Computed values

Task: estimate the rev-vdW-DF2 result for Al(N(CH3)3) adsorbed on Al/Cu-terminated θ-CuAl2(101).
Answer: shortest bond from adsorbate Al to surface Cu 2.50 Å, shortest bond from adsorbate Al to surface Al 2.70 Å, Al-N bond length within the adsorbate 2.11 Å and longest C-N bond length within the adsorbate 1.49 Å

Task: estimate the ωB97X-D3(BJ) result for the product complex of the gas-phase ligand exchange RhCl(CO)2 + In(CH3)3 → Rh(CH3)(CO)2 + In(CH3)2Cl (singlet).
Answer: In-Cl distance (bond that the reaction forms) 2.57 Å and In-Cl Mayer bond order (bond that the reaction forms) 0.36

Q: What does r2SCAN+rVV10 give for the reaction Zr* + 4 F* + 3 H2O(g) → ZrF(OH)3(g) + 3 HF(g) at the added Zr atom (originally bonded to 6 F) on β-ZrF4(100) with one added ZrF4 unit (1.54 nm² cell) (remark: this method missed its lab check on which materials etch)?
A: The overall reaction energy per atom removed is 3.75 eV.

Task: estimate the RPBE on r2SCAN geometries result for an extra Zr atom in amorphous Ti35Al15N50 (relaxed from the largest voids, mean over sites) (remark: not checked against measurements; a learned potential made the glass; an estimate, as the glass settled further at some sites; the glass settled further at some sites).
Answer: solution energy (against bulk Zr) -0.98 eV